V2Co2O7(010) surface (space group C2/m), 8.5 Å film | PBEsol | calculated VBM–CBM gap: 0.00 eV
YAgSn (space group P63mc), (10-10) surface, 8.1 Å film | HSE06 | calculated VBM–CBM gap: 0.00 eV
KTe(11-20) surface (space group P63/mmc), 13.9 Å film | LDA | calculated VBM–CBM gap: 0.56 eV
ordered ZrSe1.5Te0.5 (space group Cm), free-standing 2D crystal, 2 layers | HSE03 | calculated VBM–CBM gap: 0.29 eV
Zn3Hf5(110) surface (space group P4/mmm), 9.0 Å film | r²SCAN | calculated VBM–CBM gap: 0.00 eV
Pt2MgCa2 (space group Immm) | HSE06 | calculated VBM–CBM gap: 0.00 eV
AuPt4, (101)-oriented slab, about 10 Å thick ({531} on the underlying cubic axes) | rev-vdW-DF2 | calculated VBM–CBM gap: 0.00 eV
Cd4Te2SSe (space group Cm) | evGW@r2SCAN | calculated VBM–CBM gap: 1.44 eV